NZP-type RbTi2(PO4)3; DFT (r2SCAN); Rb-site Vzz: -7.91 ×10²¹ V/m²; electric field gradient asymmetry η at the rubidium nucleus: 0.00; size of the Rb NMR quadrupolar coupling CQ: 25.5 MHz; highest pure quadrupole resonance frequency of rubidium: 12.8 MHz; Ti-site Vzz: -0.78 ×10²¹ V/m²; electric field gradient asymmetry η at the titanium nucleus: 0.00
CsCu2Se2 [I4/mmm, no. 139]; DFT (r2SCAN); Cs-site Vzz: -6.53 ×10²¹ V/m²; electric field gradient asymmetry η at the cesium nucleus: 0.00; size of the Cs NMR quadrupolar coupling CQ: 0.542 MHz; highest pure quadrupole resonance frequency of cesium: 0.116 MHz; Cu-site Vzz: 2.78 ×10²¹ V/m²; electric field gradient asymmetry η at the copper nucleus: 0.00
Pd6Ag5Ga [Immm, no. 71]; DFT (r2SCAN); Ga-site Vzz: 1.60 ×10²¹ V/m²; electric field gradient asymmetry η at the gallium nucleus: 0.12; size of the Ga NMR quadrupolar coupling CQ: 6.64 MHz; highest pure quadrupole resonance frequency of gallium: 3.33 MHz
CmCl3 [P63/m, no. 176]; DFT (r2SCAN); Cl-site Vzz: -5.18 ×10²¹ V/m²; electric field gradient asymmetry η at the chlorine nucleus: 0.44; size of the Cl NMR quadrupolar coupling CQ: 10.2 MHz; highest pure quadrupole resonance frequency of chlorine: 5.28 MHz
CuAu2Sn4 [C2/m, no. 12]; DFT (r2SCAN); Cu-site Vzz: -3.87 ×10²¹ V/m²; electric field gradient asymmetry η at the copper nucleus: 0.00; size of the Cu NMR quadrupolar coupling CQ: 20.6 MHz; highest pure quadrupole resonance frequency of copper: 10.3 MHz
Y6Mg23Pt [Fm-3m, no. 225]; DFT (r2SCAN); Y-site Vzz: -1.57 ×10²¹ V/m²; electric field gradient asymmetry η at the yttrium nucleus: 0.00; Pt-site Vzz: 0.00 ×10²¹ V/m²
Zr2Mn3Ga [R-3m, no. 166]; DFT (r2SCAN); Zr-site Vzz: 2.28 ×10²¹ V/m²; electric field gradient asymmetry η at the zirconium nucleus: 0.74; size of the Zr NMR quadrupolar coupling CQ: 9.71 MHz; highest pure quadrupole resonance frequency of zirconium: 2.68 MHz; Mn-site Vzz: 3.26 ×10²¹ V/m²; electric field gradient asymmetry η at the manganese nucleus: 0.48
Na2CdZrS4 [P2/m, no. 10]; DFT (r2SCAN); Cd-site Vzz: 7.59 ×10²¹ V/m²; electric field gradient asymmetry η at the cadmium nucleus: 0.00; Zr-site Vzz: -3.94 ×10²¹ V/m²; electric field gradient asymmetry η at the zirconium nucleus: 0.25; size of the Zr NMR quadrupolar coupling CQ: 16.8 MHz; highest pure quadrupole resonance frequency of zirconium: 4.97 MHz